DFT results

Within PBEsol + non-self-consistent spin-orbit coupling on rescaled r²SCAN geometries, an unsupported nanowire of diameter 1.15 nm with its axis along [100], made of cubic OsSi (#221) (24 atoms/cell, cell formula Os<sub>12</sub>Si<sub>12</sub>, 300 K, I ∥ wire axis) (remark: not checked against measurements; run without spin, though it may be magnetic) is found to have a ballistic conductance of 10.5 G₀, a ballistic conductance per cross-sectional area of 0.784 ×10¹⁵ S/m², a ratio to the bulk's ballistic conductance per area of 2.21 and a ratio to the bulk's conductivity (at the same constant relaxation time) of 1.12.